First-principles data

Compound, Method, Remark, Result
gas-phase reaction Ru(PF3)3 → Ru(PF3)2 + PF3, a collision-limit estimate on ωB97M(2)//PBE0-D3(BJ), not checked against measurements; a ground state's spin is unsure, "log10(k∞,max/s⁻¹) at 200 °C 0.5; log10(k∞,max/s⁻¹) at 300 °C 3.7; log10(k∞,max/s⁻¹) at 400 °C 5.9"
gas-phase reaction BMe2(OAc) → BMe2 + OAc, a collision-limit estimate on r2SCAN-D4//PBE0-D3(BJ), not checked against measurements, "log10(k∞,max/s⁻¹) at 200 °C -35.5; log10(k∞,max/s⁻¹) at 300 °C -25.7; log10(k∞,max/s⁻¹) at 400 °C -18.9"
gas-phase reaction GaCl2(OPh) → GaCl2 + OPh, a collision-limit estimate on CCSD(T)//PBE0-D3(BJ), not checked against measurements, "log10(k∞,max/s⁻¹) at 200 °C -13.7; log10(k∞,max/s⁻¹) at 300 °C -7.9; log10(k∞,max/s⁻¹) at 400 °C -3.9"
gas-phase reaction BMe2(SiCl3) → BMe2 + SiCl3, a collision-limit estimate on r2SCAN-D4//PBE0-D3(BJ), not checked against measurements, "log10(k∞,max/s⁻¹) at 200 °C -18.8; log10(k∞,max/s⁻¹) at 300 °C -12.2; log10(k∞,max/s⁻¹) at 400 °C -7.6"
the gas-phase reaction IrCp(CO)(NH3) → IrCp(NH3) + CO, a collision-limit estimate on r2SCAN-D4//PBE0-D3(BJ), not checked against measurements, "log10(k∞,max/s⁻¹) at 200 °C -14.0; log10(k∞,max/s⁻¹) at 300 °C -8.3; log10(k∞,max/s⁻¹) at 400 °C -4.2"
gas-phase reaction HfCl3(NH2) → HfCl2(NH2) + Cl, a collision-limit estimate on r2SCAN-D4//PBE0-D3(BJ), not checked against measurements, "log10(k∞,max/s⁻¹) at 200 °C -39.6; log10(k∞,max/s⁻¹) at 300 °C -29.8; log10(k∞,max/s⁻¹) at 400 °C -23.0"
gas-phase reaction Sn(SiH3)Cl3 → Sn(SiH3)Cl2 + Cl, a collision-limit estimate on ωB97M(2)//PBE0-D3(BJ), not checked against measurements, "log10(k∞,max/s⁻¹) at 200 °C -22.7; log10(k∞,max/s⁻¹) at 300 °C -15.7; log10(k∞,max/s⁻¹) at 400 °C -10.8"
the gas-phase reaction [BiCl3]2 → 2 BiCl3, a collision-limit estimate on ωB97M(2)//PBE0-D3(BJ), not checked against measurements, "log10(k∞,max/s⁻¹) at 200 °C 12.5"